With DFT-r2SCAN, we obtain for an In atom (neighbours O at 2.05, 2.05, 2.10 and 2.10 Å; nearest metal Zn at 3.24 Å; 3.48 Å from the defect) at interstitial H (charge 0; as H on metal; nearest metals In at 2.3 Å, Ga at 3.1 Å, In at 3.1 Å, Zn at 3.2 Å and In at 3.2 Å) in amorphous InGaZnO4 of low density (5.24 g/cm³) (remark: a learned potential made the glass; this form is never the stable one in HSE06) a N$_{s}$↑ − N$_{s}$↓ in the atom's PAW sphere of -0.001 electrons, an on-site p spin magnetisation within the PAW radius of -0.001 electrons and a d component of the site-projected spin magnetisation (PAW sphere) of 0.000 electrons.
With DFT-r2SCAN, we obtain for O diffusion along the Σ9 (114)[1-10] symmetric tilt grain boundary in bcc Mo (remark: this method missed its lab check) a Q along [1$\bar{1}$0] (formation + migration) of 0.89 eV and a Q along [22$\bar{1}$] (formation + migration) of 2.39 eV.
Calculations on a Hf atom (in C6H19BHfN3O2; bonded to 3 N and O, and to O of the surface) of the adsorbed product of the step B-O-H* + Hf(NMe2)4 → B-O-Hf(NMe2)3* + HNMe2 (earlier: BCl3 binds at O-H and loses Cl as HCl, then H2O replaces the grafted group's Cl with OH, releasing HCl (twice)) on α-cristobalite SiO$_{2}$(101) with 4.9 Q³ silanols/nm² (surface concentration Γ = 0.61 nm⁻²) with r²SCAN+rVV10 (remark: the product may have lower forms) yield a r(Hf-N) of 2.03 angstrom, a r(Hf-O) of 2.06 angstrom, an interatomic distance of the Hf-O bond (adsorbate to substrate) of 2.52 angstrom and a perpendicular height above the outermost heavy atom of the adsorbate-free substrate of 1.9 angstrom.
Calculations on the reaction BuNH2 → C4H10N* + H* (by C-H scission; BuNH2 = butylamine) on clean (0001) facet of Ru (at a gas pressure of 10 Pa, in a 1.01 nm² simulation cell) with transition-state theory on r²SCAN+rVV10 (remark: this method missed its lab check on sticking probabilities) yield an Arrhenius activation energy of the reaction from the adsorbed state at 250 °C of 0.47 eV, a log10 of the first-order pre-exponential factor for reaction of the adsorbed species in s⁻¹ at 250 °C of 12.8, a log10 of the first-order rate constant for reaction of the adsorbed species, in s⁻¹, at 250 °C of 8.3, a log10 of the rate constant of the reverse reaction in s⁻¹ at 250 °C of 5.0 and a log10 of the fraction of impinging molecules that react at 250 °C of 0.0.